Calculations on heavily F-doped GaN (P6₃mc) at a doping level of 6.1×10²⁰ cm⁻³ (1.39% of N replaced) (periodic array of neutral dopants, at the undoped r2SCAN lattice, third-lowest competing form, site symmetry 3m) with DFT-r2SCAN (remark: not checked against measurements) yield an energy relative to the preferred form with site symmetry m of 0.40 eV, a ⟨dNN⟩ around F of 2.162 Å, a smallest interatomic separation between F and its nearest neighbors (NN) of 1.837 Å, a largest distance from F to a nearest neighbor of 2.270 Å and a F offset from the regular lattice position of 0.70 Å.